LDA against the same structure relaxed again gives ZrMnAl (space group No. 74) (compare: structure) a LDA energy above the lower-energy polymorph in the trial report of 19 meV per atom.